First-principles data

Cs2NaLuI6 (space group #225) by DFT (r2SCAN) (remark: doubtful) => electron band mass 0.94 mₑ
RbAgPo (space group #129) by DFT (r2SCAN) => electron band mass 0.10 mₑ
Pb2ZnSn3S6 (space group #12) by hybrid DFT (HSE06) => electron band mass 0.18 mₑ
Cs2PtCl2Br2 (space group #25) by rev-vdW-DF2 (remark: doubtful) => electron band mass 0.90 mₑ
CsSiH2 (space group #5) by DFT (r2SCAN) => electron band mass 0.52 mₑ
Ca2CdSe2F2 (space group P-4m2) by mTASK => electron band mass 0.41 mₑ
SrCaZn2Cl8 (space group #82) by r²SCAN+D3(BJ)-ATM => electron band mass 0.43 mₑ
Ga4Al2BP7 (space group #160) by DFT-LDA => electron band mass 0.24 mₑ